Simulation summary

B-Nb2O5, Pb replacing Nb
functional: DD-RSH-CAM
remark: a charge may not be stable; this method missed its lab check on levels
emission FWHM at 300 K for electron capture in charge state 0: 0.76 eV

Al4Sb3As (No. 215), Na replacing Al, an ordered alloy
functional: HSE06
emission FWHM at 300 K for electron capture in charge state -1: 0.28 eV